Calculated properties

Task: estimate the r²SCAN result for V [#223].
Answer: B0 191 GPa
When V (Im-3m) is measured, the bulk modulus is 154 GPa (isothermal, pressure derivative fixed from ultrasonics, diamond anvil cell XRD).

Q: What does the study of a defect (r2SCAN, against HSE06's band edges) give for interstitial Br in Ba6Ge2O [P21/c]?
A: The ΔEf of the defect at midgap under optimal growth conditions for its formation is 0.41 eV and the ΔEf of the interstitial (EF at mid-gap, μ of the pure element) is -3.58 eV.

Q: What does r²SCAN give for Mg2Si2As3P [C2]?
A: The density is 3.29 g/cc and the signed distance to the hull of all other phases (positive above) is 2 meV per atom.

Q: What does r²SCAN give for In4La [#74]?
A: The net spin moment is 0.00 μ_B/atom.

Q: What does r2SCAN+U+rVV10 give for a (10-10) slab of 2H-CuYO2 [#194]?
A: The surface energy γ is 1.03 J/m^2.

Task: estimate the r2SCAN+rVV10 result for Cu3Zr3O [#227].
Answer: formation energy per atom -0.94 eV/atom

Task: estimate the the study of a defect in DD-RSH-CAM (with r2SCAN+rVV10's lattice and size correction) result for the point defect Zn(Se) in ZnMg3Se4 [#215].
Answer: donor ionisation energy EC − ED calculated with DD-RSH-CAM 1.14 eV, EA − E_VBM of the defect (DD-RSH-CAM) 3.84 eV and DD-RSH-CAM depth of the defect's deepest level from the nearer band edge 1.50 eV

Q: What does G0W0 from r2SCAN (with r2SCAN's spin-orbit coupling added) give for ZnCd2S3 [#44]?
A: The lowest direct bandgap relative to the fundamental bandgap (one-shot GW with spin-orbit interaction) is 0.00 eV.

Task: estimate the r²SCAN result for TiSe2 [#227].
Answer: density 5.04 g/cc, signed distance to the hull of all other phases (positive above) 21 meV per atom, cohesive energy per atom 4.52 eV/atom and density of states at the Fermi energy 0.04 per eV per atom
Experiment gives TiSe2 (P-3m1) a cohesive energy of 4.49 eV per atom (heats of formation). Experiment gives TiSe2 (hexagonal, P-3m1) a density of 5.26 g/cm³.

Q: What does HSE give for Y6TeO12 [#148]?
A: The electron complexity factor (HSE06) is 0.9, the me* (HSE06, lightest direction) is 0.77 m_e, the HSE06 electron effective mass along the heaviest direction is 1.08 m_e, the minimum same-k energy spacing from the lowest conduction band to the next near the conduction band minimum in HSE06 is 1.85 eV, the assured electron complexity factor (HSE06) is 0.9 and the assured DOS mass md* for electrons from HSE06 is 0.81 m_e.

Task: estimate the r²SCAN result for GaCo2Zr2 [#71].
Answer: maximum local magnetic moment 1.03 Bohr magnetons, μ_0M_s 0.23 T, absolute value of the spin polarization at EF 24 % and magnetic energy difference ΔE = E_other − EFM (lowest-energy other order) 18 meV per magnetic atom

Q: What does r2SCAN+U ΔSCF, scaled to measurement give for Ca4NF5 [#71] (site: Ca1)?
A: The estimated lowest 4f→5d absorption energy of Ce³⁺ is 2.40 eV.

Q: What does r²SCAN give for Al9As8N [#1]?
A: The net spin moment is 0.00 μ_B/atom.

Q: What does HSE give for Ca23Ge4AsO32 [#1] (remark: the magnetic order is undecided)?
A: The net spin moment is 0.02 μ_B/atom.

Task: estimate the r²SCAN result for Rh4MgSc2Ge3 [#115].
Answer: mean atomic volume 16.9 Å³/atom

Task: estimate the r2SCAN+U result for Sr15HgCo8Nb8O48 [I-4].
Answer: net spin moment 0.00 μ_B/atom

Task: estimate the r²SCAN result for Hf3Co8Ga [R-3m].
Answer: formation energy per atom -0.24 eV/atom

Task: estimate the r²SCAN result for Zn2BaO3 [#36].
Answer: net spin moment 0.00 μ_B/atom

Q: What does r2SCAN+rVV10 give for VRuTe3 [#11]?
A: The exfoliation energy (E_exf) is 25.0 meV/Å².

Task: estimate the r²SCAN result for a (101) slab of Sm2C2Te [#15].
Answer: work function 3.09 eV

Task: estimate the r²SCAN result for a (100) slab of ZnPdZr6 [#139].
Answer: r²SCAN adsorption energy of H -0.97 eV, r²SCAN adsorption energy of O -3.70 eV and E_ads(H) − E_ads(O) (r2SCAN) 2.73 eV

Task: estimate the r²SCAN result for the (21-31) surface of Ac6NpO12 [R-3].
Answer: surface energy γ 0.81 J/m^2

Q: What does r²SCAN give for Ba3Si2As4 [#15]?
A: The density is 4.61 g/cc, the signed distance to the hull of all other phases (positive above) is -13 meV per atom and the cohesive energy per atom is 3.99 eV/atom.

Q: What does r²SCAN give for BaCaO4 [#2]?
A: The theoretical band-gap energy is 3.26 eV.